{"formula": "trigonal C1 Hf6", "sg": "P-31m, No. 162", "xc": "GGA-PBEsol", "V/N [Å^3/atom]": 20}